Computed values

Si4O5N2 layer on Si(001), Si dangling bond (backed by three Si, a model of the Pb1 centre) near the interface, 1.0 Å into the Si from interface 2, total charge 0, reaction: among the atoms of Si-F + H2O, a step that breaks Si-F and Si-O and forms Si-O and Si-F / hybrid DFT (HSE06) (remark: one path at one site in one model; not checked against measurements) / reaction energy, ΔE: 0.85 eV
Si–N bond cleavage in the silicon nitride cluster model Si(NHSiH3)3-NH2 by F⁻ with NH4⁺ in aqueous solution, 1 M pre-complexed etchant, +3 explicit H2O, associative route / ωB97M-V/SMD//B3LYP-D4 (remark: this method missed its lab check; ωB97M-V's Si-N barriers are far below those from measured etch rates) / gas-phase electronic contribution to ΔG‡ at 25 °C: -73.0 kJ/mol / continuum solvation contribution to the Gibbs energy of activation at 25 °C: 54.3 kJ/mol / ΔZPE‡ at 25 °C: 9.6 kJ/mol / thermal enthalpy contribution to the Gibbs free energy of activation at 25 °C: 0.6 kJ/mol / -TΔS term in the Gibbs free energy barrier at 25 °C: 53.6 kJ/mol
dissociation of adsorbed Hf(NH2)Cl4 into adsorbed Hf(NH2)Cl3 and Cl on the Hf/N-terminated HfN(100) surface / RPBE//rev-vdW-DF2 (remark: the program warned about an electronic state) / E_a from the adsorbed reactant: 0.72 eV
alpha-quartz SiO2 in P3221, P on Si's site next to a vacancy of O, net spin 1 μB at charge 0 and 0 μB at charge -1, in a metastable form at charge -1 / HISS (remark: such values missed their lab check) / vertical luminescence energy for conduction-band electron capture, initial defect charge 0: 0.35 eV / vertical electron photoionization energy of the defect in charge state -1: 3.41 eV / vertical emission energy for radiative hole capture at charge state -1: 5.57 eV / vertical optical transition energy for hole ionization at q = 0: 8.63 eV
bare W(110) surface versus an amorphous Si3N4 surface with 4.3 NH2 per nm² and 4.3 NH per nm², initial uptake of Mo(CO)6 after the inhibitor 1,2,4-triazole (100 Pa; a layer with a one-molecule gap in each cell wherever it stays), precursor gas at 10 Pa / transition-state theory on r²SCAN+rVV10 (no better than guessing on published processes) (remark: this method missed its lab check on sticking probabilities; first steps on ideal surfaces, not a film's selectivity; one patch of a glass that a learned potential made; the slab has a lower form; this approach missed its lab check on selectivity; uptake on W(110) may be too high) / log10[uptake rate on W(110) / uptake rate on Si3N4] at 150 °C: 11.8 / log10[uptake rate on W(110) / uptake rate on Si3N4] at 250 °C: 10.3 / log10[uptake rate on W(110) / uptake rate on Si3N4] at 350 °C: 9.3
one F atom replacing one O atom in amorphous In-Ga-Zn oxide (In:Ga:Zn atomic ratio 2:3:1), mean across sites, E_F at CBM, reservoirs ½F2 and ½O2 / hybrid DFT (HSE06) (remark: a learned potential made the glass; not checked against measurements) / energy of formation for charge state +1: -0.63 eV
amorphous InGaZnO4 (cooled at 270 K/ps), In atom (bonded to 6 O at 2.09 to 2.38 Å), defect-free, quenched sample 6 / LAK on r²SCAN geometries (remark: such values missed their lab check, which had only other elements; a learned potential made the glass) / quadrupole coupling constant C_Q of ¹¹⁵In: 187 MHz
clean Si(100)-p(2×2) with buckled dimers, band of the rock of CH3 bonded to Si (mixed with the antisymmetric Si-C stretch of CH3 bonded to Si; the 3rd highest in wavenumber of 3 such; 2 modes per cell) at the reacting site after the step SiMe3(NMe2) → SiMe3* + NMe2*, 1.2 nm² supercell / r²SCAN+rVV10 (remark: the product may have lower forms) / intensity-weighted mean harmonic frequency: 696 1/cm / harmonic wavenumber ν̃ of the deuterated analogue (D instead of H): 541 1/cm
strained Si0.75Ge0.25(001)-(2×1):H, lattice-matched in plane to Si (−1.0%), with the reaction site excluded from the H coverage, reaction Cl* + H* → HCl(g) (recombinative desorption) at the two atoms of one dimer (Ge-Cl and Ge-H), surface cell area 2.36 nm² / ωB97M-V//r²SCAN+rVV10 with a CCSD(T) cluster correction (remark: r2SCAN+rVV10 missed its lab check on barriers; one random arrangement of the alloy) / activation energy E_a: 2.01 eV / reverse barrier from the adsorbed products: 0.10 eV / energetic span δE, max(E_j − E_i) with state j after state i, desorption included: 2.15 eV
the gas-phase protolysis Ru(C2H5)Cp(CO)2 + CH3OH → Ru(C2H5)(CH3O)(CO)2 + CpH / ωB97X-D3(BJ) / entropy of reaction at 298 K and 1 bar: 22.0 J/(mol K) / vibrational zero-point term in Δ_rH: -4.4 kJ/mol
MgO, substitutional arsenic impurity at the magnesium site, μ_i = μ_i(pure element) for every species / r²SCAN with HSE06 band edges (remark: not checked against measurements) / formation energy ΔE_f with the Fermi level at the center of the bandgap: 6.40 eV / favoured charge state with the Fermi energy at the middle of the band gap: 1 e
Se-doped wurtzite Zn0.67Mg0.33O (2.08% anion substitution), σ = 0, single SQS configuration, Zn32Mg16O47Se / DFT-PBEsol (remark: not checked against measurements) / clamped static relative permittivity perpendicular to the c axis: 8.18 / ε_zz (static, z ∥ c) at constant strain: 9.31
gaseous Ru(CO)3(PH3)⁻, doublet, anion of: tricarbonyl(phosphine)ruthenium / ωB97X-D3(BJ) / net Hirshfeld charge on the Ru atom: 0.00 e / minimum Hirshfeld fragment charge of one carbonyl ligand: -0.32 e / highest net charge on an individual carbonyl ligand from Hirshfeld population analysis: -0.27 e / total Hirshfeld charge q of the PH3 moiety: -0.09 e / Hirshfeld spin population ρ_spin(Ru): 0.55 / min. Hirshfeld spin pop., single carbonyl ligand: 0.06
gaseous Ru(allyl)Cl(CO), name: (allyl)(carbonyl)chlororuthenium / ωB97M-V//ωB97X-D3(BJ) (remark: not checked against measurements) / ionisation energy (vertical): 8.52 eV / AIE: 8.19 eV / EA_vert: 0.71 eV / adiabatic electron affinity: 1.72 eV / vertical detachment energy of the anion: 2.86 eV
polar orthorhombic (Pca21) ZrO2 with Y on 6.25% of the cation sites and compensating vacancies on 1.56% of the O sites, coherent with the (111) plane of the polar phase at -3% biaxial strain, in its own most stable orientation, one SQS supercell (Zr30Y2O63) / HSE06 on r²SCAN+rVV10 geometries (remark: not checked against measurements) / energy relative to the polar orthorhombic Pca2_1 film: -1.2 meV per formula unit
the gas-phase reaction Ru(EtCp)(dmpd) + SiH(NH2)3 → RuH(dmpd) + Si(NH2)3(cyclo[C(CH2CH3)CHCHCHCH]), second reactant: a molecular model of a hydride on nitride; surface modeled: silicon nitride; dmpd: 2,4-dimethylpentadienyl / ωB97M-V//ωB97X-D3(BJ) (remark: not checked against measurements; the saddle lies below the separated products; another of the model's groups binds in the highest saddle, which may lie too low) / H(TS) − H(separated reactants) at 298 K on the singlet (S = 0) surface: 178.0 kJ/mol
a-In–Ga–Zn–O with cation ratio In:Ga:Zn = 3:1:2, O atom (bonded to 1 In and 3 Zn at 1.93 to 2.22 Å), melt-quench model no. 6, without defects / LAK on r²SCAN geometries (remark: such values missed their lab check; a learned potential made the glass) / C_Q (e²qQ/h) of ¹⁷O: -2.34 MHz
the reaction CCHCHCHC(C)CHC* → CCHC(C)CHCHCC* + H* on Ru(0001) precovered with 3.9 O per nm², 1.02 nm² cell / r²SCAN+rVV10//rev-vdW-DF2 (remark: the same calculation in rev-vdW-DF2 missed its lab check on clean surfaces' barriers) / E_a from the adsorbed reactant: 1.74 eV / change in transition-state energy from the clean surface, with both energies relative to the gas: 1.40 eV
an O vacancy near the interface of Al2O3 on 4H-SiC(0001), 2.2 Å into the amorphous Al2O3 from interface 2, the C face, (000-1), of 4H-SiC against Al2O3, at a site bonded to 3 Al / hybrid DFT (HSE06) (remark: one site in one model; includes a wider rearrangement of the stack; not converged with the cell's size; a lower structure may be missing; this method missed its lab check) / defect level (+2/0) above E_V of 4H-SiC: 1.74 eV / +2/0 defect level measured down from the conduction-band bottom of 4H-SiC: 1.39 eV / (+2/0) charge transition level above the a-Al2O3 VBM: 3.99 eV / CTL (+2/0) depth below the a-Al2O3 CBM: 1.45 eV
TiN(111), with a full layer of O in the places of the next N, and H on one O in three, reaction O-H* + MoO2Cl2 → O-MoOCl2(OH)* at a full inhibitor layer of trimethoxy(propyl)silane (bound by Si(nPr)(OMe)3 + H* → SiC5H13O2* + CH4O; 1.8 per nm²), 1.62 nm² cell / rev-vdW-DF2//r²SCAN+rVV10 (remark: not checked against measurements) / E(adsorbed products) − E(separated reactants): -0.72 eV
an extra La atom in hydrogenated amorphous silicon, with 10% H, Fermi level at mid-gap / r²SCAN+rVV10 on r²SCAN geometries (remark: not checked against measurements; a learned potential made the glass) / preferred charge state: 1 e
an isolated pair of neutral Cr and Hf atoms, lowest electronic state found, relative to the separate atoms / scalar-relativistic ωB97M-V (remark: not checked against measurements) / interatomic potential at 0.3 Å: 9575.7 eV / interatomic potential at 0.35 Å: 6365.8 eV / interatomic potential at 0.4 Å: 4317.6 eV / interatomic potential at 0.45 Å: 2993.5 eV / interatomic potential at 0.5 Å: 2130.5 eV / interatomic potential at 0.6 Å: 1148.0 eV
CsTe2O6 in Fd-3m, r2SCAN structure / PBEsol + Boltzmann transport with a constant mean free path (remark: not checked against measurements) / transverse ordinary magnetoresistance Δρ/ρ_0 (three-axis mean, B × mean free path = 100 T·nm): 8.0 % / transverse ordinary magnetoresistance Δρ/ρ_0 (three-axis mean, B × mean free path = 1000 T·nm): 280 % / orbital magnetoresistance with field parallel to current (average of three axes, B times mean free path = 100 T nm): 1.1 % / orbital magnetoresistance with field parallel to current (average of three axes, B times mean free path = 1000 T nm): 12 %
Al2Pt(111) surface in No. 225, fluorite, relaxed 1×1 slab, thickness 17.0 Å, interlayer spacing at the cut 1.70 Å, Al termination on both faces / DFT (r2SCAN) / work function φ: 4.18 eV
amorphous Al2O3 with 7.2 OH per nm², isopropoxodimethylaluminium adsorbed on a full inhibitor layer of aniline (bound by aniline + OH* → C6H6N* + H2O; 4.5 per nm²), less one molecule per cell,, 1.11 nm² cell / transition-state theory on r²SCAN+rVV10 (remark: not checked against measurements; one patch of a glass that a learned potential made; the slab has a lower form; with estimated vibrations) / base-10 logarithm of the rate constant for desorption of the intact molecule in s⁻¹ at 150 °C: 11.5
gas-phase reaction SiMe2(NMe2)2 + HF → SiMeF(NMe2)2 + CH4 / r²SCAN-D4//PBE0-D3(BJ) (remark: not checked against measurements; the barrier from the reactants' complex may be much higher) / enthalpy of activation at 298 K (one step, relative to separated reactants): 114.6 kJ/mol
anatase TiO2 with 1 In for Ti and 1 Ta for Ti in 8 formula units, lowest arrangement found, stress-free, space group P-42m, the ideal anatase cell's axes a ≤ b / PBEsol on r²SCAN+rVV10 geometries (remark: not checked against measurements; its symmetry isn't settled) / average titanium Born charge along a: 6.60 e / site-averaged b-axis Born effective charge of titanium: 6.60 e / mean cc component of the Born effective charge tensor of Ti: 5.35 e / average indium Born charge along a: 3.70 e / site-averaged b-axis Born effective charge of indium: 3.70 e / mean cc component of the Born effective charge tensor of In: 4.10 e
amorphous Ga2O3, H atom (of a hydroxyl; nearest O at 0.985 and 1.97 Å; its O has Ga at 1.89 Å (which has 4 O), Ga at 1.99 Å (5 O)) at interstitial H (charge +1; as a hydroxyl; nearest metals Ga at 2.4 Å, Ga at 2.5 Å, Ga at 2.8 Å, Ga at 3.3 Å and Ga at 3.3 Å) / DFT (r2SCAN) (remark: such values missed their lab check, which had only other elements; a learned potential made the glass; includes a lasting rearrangement of the glass) / C_Q(²H): 0.235 MHz / electric-field-gradient (EFG) asymmetry η: 0.09
[Cu(C2H8N2)(OH)] in water, T-shaped, singlet, ligand bound by 2 amine N; ligand, in any protonation state: ethylenediamine / B3LYP-D4/C-PCM with 12 explicit outer waters / ⟨r(Cu–N_amine)⟩: 2.143 Å / mean copper–oxygen distance for coordinated OH⁻: 1.918 Å / number of solute–outer water hydrogen bonds with the solute as donor: 4 / number of hydrogen bonds accepted from outer-sphere water molecules: 3
cluster of 3 Ag atoms on a WS2 monolayer, lowest-energy isomer identified, without surface reaction / rev-vdW-DF2 (remark: the same calculation in r2SCAN+rVV10 missed its lab check) / island binding energy per atom with respect to well-separated adatoms (> 0 if bound): 0.74 eV / dissociation energy for loss of one atom as an isolated adatom: 0.97 eV / energy per metal atom referenced to the bulk phase of the metal: 1.45 eV / binding energy per atom relative to free atoms (positive = bound): 1.31 eV
AlRu in No. 221, Mo occupying the Al site at the (110) glide plane, sheared to the top of the [001] slip barrier, / RPBE on r²SCAN geometries (remark: not checked against measurements; the reference site may not be converged; the straight path's top, though a path that relaxes sideways is lower) / ΔE_seg (site adjacent to the fault plane, nearest position, negative = segregation favored): 0.754 eV / ΔE_seg (most favorable site near the fault, negative = segregation favored): 0.016 eV
a-In–Ga–Zn–O with cation ratio In:Ga:Zn = 4:1:1, 102 O atoms, melt-quench model no. 3, without defects / DFT (r2SCAN) (remark: not checked against measurements; a learned potential made the glass) / mean O 1s core-level binding-energy shift in the initial-state approximation for the 16 sites coordinated by 2 In and 1 Ga, referenced to the mean of all O sites: -0.08 eV / mean O 1s core-level binding-energy shift in the initial-state approximation for the 4 sites coordinated by 2 In and 2 Ga, referenced to the mean of all O sites: 0.24 eV / mean O 1s core-level binding-energy shift for the 7 sites with 2 In, 1 Ga and 1 Zn nearest neighbors (initial state, relative to the mean of all O sites): 0.28 eV / mean O 1s core-level binding-energy shift in the initial-state approximation for the 3 sites coordinated by 2 In and 2 Zn, referenced to the mean of all O sites: -0.04 eV / mean O 1s core-level binding-energy shift in the initial-state approximation for the 12 sites bonded to 3 In, with respect to the mean of all O sites: -0.36 eV / mean O 1s core-level binding-energy shift in the initial-state approximation for the 14 sites coordinated by 3 In and 1 Ga, referenced to the mean of all O sites: 0.01 eV